Calculated properties

Within r2SCAN, a (100) slab of cubic magnesium peroxide (O-terminated, with Mg beneath) is found to have a surface formation energy of 1.04 J/m2.